PBEsol at r2SCAN's lattice run on quartz (SiO2) (P3221), complex formed by S at the O position and Mg at the Si position, charge +2, C1 symmetry, local vibrational mode: the only one, mainly a stretch of O-S, in a phonon gap (remark: its lab check passed, but had no case like this; may lie within the host's longitudinal optical band) finished: harmonic vibrational wavenumber = 877 1/cm